Calculations on a nanosheet of As2Sb2STe5 with r2SCAN yield an electron affinity of 4.08 eV. With PBEsol+D3, we obtain for a nanosheet of Sn3S4Se2 (under an in-plane biaxial strain of +3%) an electron affinity of 5.24 eV. With WC, we obtain for a nanosheet of MgCl2 (under an in-plane biaxial strain of +1%) an electron affinity of 2.07 eV. Calculations on a nanosheet of AmOBr with PBEsol+U yield an electron affinity of 4.61 eV.